rhombohedral LaAlO3 (space group R-3c), Cr on Al's site, net spin 1 μB at charge +2 and 2 μB at charge +1; HSE06; configuration-coordinate difference ΔQ between the q = +2 and q = +1 equilibrium geometries 1.61 amu^½ Å; ΔR_max between charge states +2 and +1 0.09 Å
4H-SiC, complex of a silicon monovacancy and substitutional boron on the carbon site, Si at the h site, C at the k site, total moment 1 μB for q = +2 and 0 μB for q = +1, metastable geometry for q = +1; DD-r²SCAN + one-dimensional multiphonon theory with HSE06 coupling (remark: it has rearranged away from the named sites; a lower state was found; one charge is never the lowest (negative U); the same atoms are lower as another defect; from an extrapolated curve; other routes probably dominate; such values missed their lab check badly, and real capture can be far faster); electron-capture cross section of the +2 charge state at 300 K, direct multiphonon process 3.5e-23 cm²
short-circuited capacitor of tetragonal P4mm PbZr0.5Ti0.5O3(001) with VN(001) electrodes, 17 cation planes thick, ending in PbO, ordered alloy, rock-salt VN strained to fit the film, abrupt single-domain model, at the interface that the polarization points toward; r²SCAN+rVV10 (remark: not checked against measurements); Pb(film)–V(electrode) contacts per unit interface area 6.3 per nm²; closest Pb(film)···V(electrode) contact 2.80 Å; average Pb–V contact length (Pb in the film, V in the electrode) 2.80 Å
BiSbTe3 (space group P2/m), substitutional rhodium on the antimony site, chemically ordered alloy; HSE06 (remark: this method missed its lab check); only stable charge state 0.00 e